First-principles data

compound, system, functional, shortest Hf–O bond length [Å], length of the longest hafnium–oxygen bond [Å], shortest Hf–Cl bond length [Å], length of the longest hafnium–chlorine bond [Å], Hf–O bond length to the adsorbate [Å]
"chlorinated monoclinic HfO2(-111), with 2.3 terminal Cl and 6.9 bridging Cl per nm²", "surface Hf atom (bonded to 4 O and 3 Cl, and to O of the adsorbate; 1.9 Å below the adsorbate-free surface's top heavy atom) beside intact adsorbed MeOH, coverage 0.76 per nm²", r²SCAN+rVV10, 2.02, 2.30, 2.57, 2.68, 2.46